Simulation summary

At the PBEsol level, Sc6GeTe5 [C2/m] shows a N(E) within ~0.4 eV of E_F of 0.556 states/eV per atom.

At the r2SCAN level, a neutral Zn-on-Mg antisite in Ca5MgZn2 [Fmmm] (32-atom cell) shows a N(E) within ~0.4 eV of E_F of 0.892 states/eV per atom.

At the HSE12s level, Hf3Ti3CoSb2 [P-62m] shows a N(E) within ~0.4 eV of E_F of 0.585 states/eV per atom.

According to r2SCAN+SOC, As substituting for Sc (8-fold site) in Sc5Si3 [P63/mcm] (1 in 20) has a N(E) within ~0.4 eV of E_F of 0.620 states/eV per atom.

At the HSE06 level, the V_C⁰ defect (site 3 of 3) in NbSi4C5 [I-4m2] (50-site supercell) shows a N(E) within ~0.4 eV of E_F of 0.130 states/eV per atom.

At the HSE06 level, the Cs_i⁰ defect in CsKIn2Pb2 [P4mm] (24-site supercell) (remark: doubtful) shows a N(E) within ~0.4 eV of E_F of 0.181 states/eV per atom.

According to HISS, ZrFeCo4 [F-43m] (remark: doubtful: the average over energy may be far from the value at the Fermi level itself, and can even change the other way) has a N(E) within ~0.4 eV of E_F of 0.311 states/eV per atom and a DOS spin polarization near E_F of 11.21 %.

According to r2SCAN+SOC, Sc2ZrN3 [P-3m1] has a N(E) within ~0.4 eV of E_F of 0.171 states/eV per atom.

According to HSE06, Pt2Co2SiGe [P4mm] (remark: doubtful: the cell isn't fully relaxed) has a N(E) within ~0.4 eV of E_F of 0.263 states/eV per atom, a DOS spin polarization near E_F of -0.47 % and a largest atomic spin magnetic moment of 1.587 Bohr magnetons.

At the r2SCAN+SOC level, N substituting for O in K2NbRuO6 [Fm-3m] (1 in 24) shows a N(E) within ~0.4 eV of E_F of 0.420 states/eV per atom.

According to r2SCAN+SOC, the W_Mo⁰ defect in W7Mo [Im-3m] (32-site supercell) has a N(E) within ~0.4 eV of E_F of 0.412 states/eV per atom.

At the PBEsol level, Ca2ZnNAs [P4/mmm] shows a N(E) within ~0.4 eV of E_F of 0.106 states/eV per atom.